{"compound": "Zn₂WO₄ (0 0 1) surface", "space_group": "C2/c", "system": "8.7 Å thin film", "method": "DFT (PBEsol)", "remark": "doubtful: the cells may differ in a second way, such as a distortion that only some of them made, so their differences needn't come from the stated change", "electron affinity [eV]": 3.76}
{"compound": "B1 PbTe (1 1 0) surface", "system": "9.1 Å thin film", "method": "r²SCAN+rVV10", "electron affinity [eV]": 3.78, "experiment": "PbTe (cubic, Fm-3m): electron affinity = 4.6 eV (298 K)"}
{"compound": "Sr₂YSbO₆ (0 1 0) surface", "space_group": "P2₁/c", "system": "11.7 Å thin film", "method": "rev-vdW-DF2", "electron affinity [eV]": 3.58}
{"compound": "Al₃B₂P₄As (0 1 0) surface", "space_group": "Cm", "system": "7.1 Å thin film", "method": "HSE06 hybrid DFT", "electron affinity [eV]": 4.28}
{"compound": "ZnP₂ (1 0 0) surface", "space_group": "Pna2₁", "system": "13.8 Å thin film", "method": "HSE06 hybrid DFT", "electron affinity [eV]": 3.20}
{"compound": "Na₃Tl₂Br₅ (1 0 0) surface", "space_group": "C2/m", "system": "6.3 Å thin film", "method": "HSE06 hybrid DFT", "electron affinity [eV]": 2.64}
{"compound": "Lu₂Te₃ (112̄0) surface", "space_group": "R3̄", "system": "11.0 Å thin film", "method": "HSE06 hybrid DFT", "electron affinity [eV]": 4.28}
{"compound": "MoO₂ (1 1 0) surface", "space_group": "Fm3̄m", "system": "8.7 Å thin film", "method": "r2SCAN meta-GGA", "electron affinity [eV]": 3.41}
{"compound": "BaAgBiS3", "space_group": "P21/m", "system": "(010) surface, 8.2 Å film", "method": "DFT (PBEsol)", "electron affinity [eV]": 3.32}
{"compound": "SnO₂ (1 0 0) surface", "space_group": "Pnma", "system": "9.2 Å thin film", "method": "HISS", "electron affinity [eV]": 5.99, "experiment": "SnO2 (P42/mnm): electron affinity = 4.8 eV"}
{"compound": "Sr₂Ag₂PBi (112̄0) surface", "space_group": "P3m1", "system": "9.3 Å thin film", "method": "HISS", "electron affinity [eV]": 2.91}
{"compound": "Cd₂OSe (1 1 0) surface", "space_group": "I4̄2d", "system": "3.9 Å thin film", "method": "r2SCAN meta-GGA", "electron affinity [eV]": 3.93}